formula & space group & functional & result \\
\hline
orthorhombic Ta6Nb5Rh intermetallic & Immm & r2SCAN & cell volume per atom 18 A^3/atom \\
CuFeCr4Se4S4 & F-43m & r2SCAN & fully spin-polarised energy range at the top of the valence band 0.41 eV; onset of opposite-spin states above the bottom of the conduction band 0.62 eV \\